rhombohedral Al2Ga3InP6 (space group No. 146) | GFN1-xTB (tight binding) (remark: without LO-TO splitting) | highest zone-center phonon: 403 cm⁻¹
rhombohedral Al2Co5Pt (space group No. 166) | EAM (force field) (remark: without LO-TO splitting) | highest zone-center phonon: 337 cm⁻¹